MgLa3O [Pm-3m], +2% [001] uniaxial strain by HSE06 hybrid DFT => N(E) within ~0.2 eV of EF 0.560 states/eV per atom
CuGePS [R3m], shear strain of +1.5% between the [0001] and [1-100] directions by DFT (PBEsol) => computed electronic band gap 0.0 eV
Rh4LiGaGe2 [P4/mmm] by PET-OMat-S (machine-learned potential) => enthalpy of formation -0.6 eV per atom
RbAuF6 [R-3] by r2SCAN meta-GGA => enthalpy of formation -1.7 eV per atom
LaFCl2 [R3m] by HSE06+D3 => electron effective mass 1.26 m0
HfZr4C4O [I4/mmm] by SCAN (remark: doubtful: it includes the strain energy of another functional's geometry) => enthalpy of formation -1.4 eV per atom
CrCo4Ga3 [P4/mmm], pressure: 8 GPa by DFT-LDA => N(E) within ~0.2 eV of EF 0.738 states/eV per atom, spin polarization P close to the Fermi level 53.01 %, largest local spin magnetic moment μ_spin 1.362 μ_B, magnetocrystalline anisotropy energy (MAE, easy axis positive) 0.035 meV per atom, magnetocrystalline anisotropy energy per unit volume (positive values favor an easy axis) 0.527 MJ/m³, M_orb for the most magnetic atomic species 0.005 μ_B
α-O [C2/m], started as C2/c by DFT-LDA => volume per atom 15 Å³ per atom